Crystal & Symmetry & Functional & Electron effective mass [m_0] \\
\hline
C30H34O8 & C2 & r²SCAN+rVV10 & 8.50 \\
Li$_{2}$CuSiO$_{4}$ & I$\bar{4}$2m & DFT-r2SCAN & 12.00 \\